First-principles data

| crystal | space group | case | method | two-signed Seebeck coefficient at 600 K [μV/K] |
|---|---|---|---|---|
| Bi2SnTe4 | R-3m | temperature: 600, bands: hse06, doping: 20 | Boltzmann transport in two models of scattering (r2SCAN's bands fitted to HSE06's, with spin-orbit coupling) | 0.0 |